First-principles data

Calculations on Cu2Nb8O21 in C2/m with DFT-r2SCAN yield a mean Bader basin volume (Cu) of 11.5 Å³, a mean Bader basin volume (Nb) of 8.9 Å³ and a mean Bader basin volume (O) of 11.8 Å³. With DFT-r2SCAN, we obtain for RbClO<sub>2</sub> in Cmcm, #63 a mean Bader basin volume (Rb) of 26.3 Å³, a mean Bader basin volume (Cl) of 20.8 Å³ and a mean Bader basin volume (O) of 16.5 Å³.